First-principles data

DFT-PBE gives a Σ5(310) Cu boundary containing Ni and Zr solutes a work of separation of 3.25 J/m2, an energy of segregation of -1.09 eV per solute, a GB embrittlement potency of -0.619 eV per solute and a segregation energy E$_{seg}$ of the most weakly bound solute atom of -0.375 eV. DFT-PBEsol gives the NbN/HfO$_2$/SiO$_2$ structure (t_HfO$_2$ = 1.8 nm, t_SiO$_2$ = 1 nm) whose cap, oxygen and second planes respectively contain 1 Mg, 3 N and 2 vacancies a work of separation of 6.25 J/m2. DFT-PBE gives Y3Si5 on Si, La first, 3/3 Ga in plane 1, doped to 3 × 10²⁰ cm⁻³ a work of separation of 2.28 J/m2. DFT-PBEsol predicts that La on 3-plane MgS on InP(110) has a work of separation of 1.21 J/m2. DFT-PBE predicts that TiN/HfO$_2$/SiO$_2$ (t_HfO$_2$ = 1.8 nm, t_SiO$_2$ = 0.5 nm, 1 Y at cap plane, 3 N at O plane, 4 Mo at contact plane) has a work of separation of 7.18 J/m2. DFT-PBE gives the Ti-doped Cu Σ11(113) grain boundary a work of separation of 3.02 J/m2, an energy of segregation of -0.342 eV per solute, a segregation energy E$_{seg}$ of the most weakly bound solute atom of -0.342 eV and a GB excess volume of 0.624 angstrom. DFT-PBEsol gives the HKMG stack (TiC gate, 1.8 nm HfO$_2$ HK, 0.74 nm SiO$_2$ IL, O plane containing 1 N) a work of separation of 5.27 J/m2. DFT-PBE gives Ru Σ7(21$\bar{3}$0) grain boundary with B and Hf solutes a work of separation of 4.92 J/m2, an energy of segregation of -1.77 eV per solute, a GB embrittlement potency of -0.025 eV per solute and a segregation energy E$_{seg}$ of the most weakly bound solute atom of -1.51 eV.